{"formula": "H2N–Si–O–Si(O)(O)–CH3 dimers at +1.5% strain", "xc": "VASP (PBE, initial state)", "left-atom Si 2p core level shift [eV]": 0.60, "ΔEB(Si 2p) of the right atom [eV]": 1.30}